First-principles data

1. Cd3F2BrCl3 (space group Fmm2): HSE06@PBE calculated band-gap energy 3.53 eV